DFT results

Task: estimate the HSE12s result for a (100)-oriented film of Ag<sub>4</sub>Al<sub>3</sub> (roughly 11 Å in thickness, a {211} face of the cubic parent, outermost silver substituted with mercury).
Answer: calculated band gap 0.00 eV

Task: estimate the r2SCAN+SOC result for the (11-20) facet of Ti<sub>2</sub>Mo<sub>3</sub> [R-3m] (13.2 Å thick layer).
Answer: calculated band gap 0.00 eV

Task: estimate the HSE06 result for VWCo<sub>2</sub>Ge<sub>2</sub> [Pmn2<sub>1</sub>].
Answer: calculated band gap 0.00 eV

Q: What does HISS give for the (100) facet of SnGe<sub>7</sub>C<sub>2</sub> [I-4m2] (7.4 Å thick layer)?
A: The calculated band gap is 0.00 eV.

Task: estimate the HISS result for the (100) facet of FeCo<sub>2</sub>Pt [I-4m2] (3.6 Å thick layer).
Answer: calculated band gap 0.00 eV

Q: What does HSE06+D3 give for a two-dimensional structure of ZrS<sub>3</sub> [P2<sub>1</sub>/m] (number of layers: 2)?
A: The calculated band gap is 2.00 eV.
Experiment gives bulk ZrS3 (monoclinic, P21/m) an optical gap of 2.17 eV (single crystal, optical transmission).

Task: estimate the HSE06 result for Mg<sub>2</sub>Zn<sub>3</sub>S<sub>4</sub>Te [R3m].
Answer: calculated band gap 1.14 eV

Task: estimate the HSE06+D3 result for ZrPt<sub>2</sub>Se<sub>5</sub>Te [Cm].
Answer: calculated band gap 1.01 eV

Task: estimate the HSE06 result for MgAl2Se3S [Cm].
Answer: calculated band gap 3.05 eV

Q: What does HISS give for the (11-20) facet of BiGaO<sub>3</sub> [R-3] (7.8 Å thick layer)?
A: The calculated band gap is 4.61 eV.

Task: estimate the HSE06 result for Hf<sub>2</sub>Pt<sub>2</sub>AlSb [I-42d].
Answer: calculated band gap 1.37 eV

Q: What does TPSSh give for Zr<sub>3</sub>SSe<sub>5</sub> [Cm]?
A: The calculated band gap is 0.95 eV.